DFT results

r2SCAN+rVV10 predicts that a 5-layer stack of BN in Ab Bc Ca Ac Cb stacking (site letters run upward through the stack, cations lowercase and anions uppercase) (remark: not checked against measurements) has an Eb per interface of 21.47 meV/Å^2, an out-of-plane potential difference (top minus bottom, in vacuum) of 364.9 mV and a 2D polarization Pz (+z upward, normal to the layers) of 3.231 pC/m. DFT (LDA) gives a stack of WSe2, MoSe2 and WSe2 (bottom to top) in AbA CaC AbA stacking (sites lettered from the bottom, anions in capitals, strained to a common lattice) (remark: not checked against measurements; the LDA lacks long-range dispersion) an Eb per interface of 12.68 meV/Å^2.